r²SCAN run on Eu2Os3B5 (space group C2, No. 5) finished: unscreened intraband plasma energy = 1.48 eV, lowest principal unscreened plasma frequency = 1.03 eV, lowest plasmon excitation energy = 15.53 eV, αs (opaque sample) = 56 %, fraction of daylight transmitted by a 10-nm-thick film = 32 %, bandwidth of hyperbolic dispersion = 0.00 eV
r2SCAN+U run on NaV2Cl6 (space group C2/m, No. 12) finished: unscreened intraband plasma energy = 0.35 eV, lowest principal unscreened plasma frequency = 0.12 eV, lowest plasmon excitation energy = 0.62 eV, energy width of the transparent range above the plasmon = 4.44 eV, αs (opaque sample) = 90 %, fraction of daylight transmitted by a 10-nm-thick film = 97 %
r²SCAN run on Hf2NbIr (space group P4/mmm, No. 123) finished: unscreened intraband plasma energy = 4.84 eV, lowest principal unscreened plasma frequency = 3.33 eV, lowest plasmon excitation energy = 19.38 eV, −ε′/ε″ (633 nm) = 0.36, αs (opaque sample) = 37 %, fraction of daylight transmitted by a 10-nm-thick film = 29 %
r²SCAN run on Pa2CH2 (space group P-3m1, No. 164) finished: unscreened intraband plasma energy = 2.64 eV, lowest principal unscreened plasma frequency = 2.59 eV, lowest plasmon excitation energy = 16.78 eV, αs (opaque sample) = 52 %, fraction of daylight transmitted by a 10-nm-thick film = 39 %, bandwidth of hyperbolic dispersion = 0.00 eV